crystal	symmetry	system	theory	remark	arsenic-75 quadrupolar coupling constant CQ [MHz]
zinc-blende GaAs	F-43m	Ga on As's site next to Zn on Ga's site, charge 0, spin 1/2, about Cs symmetry, nucleus: As with 4 Ga at 2.45 to 2.46 Å, 4.02 Å from the atom with the most spin, mean of 2 alike	PBEsol on HSE06 geometries	probably depends on the cell's size; the sign means little, as η is near 1	13.5